First-principles data

With HSE06@PBE, we obtain for cubic perovskite YAlO3 [Pm-3m] a calculated energy band gap of 4.72 eV.
With HSE06@PBE, we obtain for a (001)-oriented surface of tetragonal SnGeO4 [I4_1/a] (10.7 Å film) a calculated energy band gap of 3.02 eV.